When a neutral Y monovacancy (V$_{\mathrm{Y}}$) in Al5 Co6 Y7 in No. 12 is calculated with r²SCAN, the change of the net moment by a vacancy is 0.23 μB.
When a neutral Te monovacancy (V$_{\mathrm{Te}}$) in ordered Mg$_{0.25}$Cd$_{0.5}$Zn$_{0.25}$Te in No. 121 is calculated with r²SCAN+rVV10, the change of the net moment by a vacancy is 0.00 μB.
We ran r²SCAN on a neutral Ni monovacancy (V$_{\mathrm{Ni}}$) in Co12 Ni5 Sc7 in No. 215 and found that its change of the net moment by a vacancy is -1.5 μB.
We ran r²SCAN on a neutral N monovacancy (V$_{\mathrm{N}}$) in Al2 Ca5 N8 Si2 in No. 60 and found that its change of the net moment by a vacancy is 1 μB.
When a neutral O vacancy in La2MgSnO6 in P21/c is calculated with r²SCAN+rVV10, the change of the net moment by a vacancy is 0.00 μB.
We ran r²SCAN on a neutral N monovacancy (V$_{\mathrm{N}}$) in Hf4 N5 Ta1 in No. 139 and found that its change of the net moment by a vacancy is 0.00 μB.
We ran GGA-PBEsol on a neutral O monovacancy (V$_{\mathrm{O}}$) in Ir1 O6 Ti2 in No. 136 and found that its change of the net moment by a vacancy is 0.77 μB.
When a neutral O vacancy in SnMo2O8 in P-3m1 is calculated with r²SCAN, the change of the net moment by a vacancy is 0.00 μB.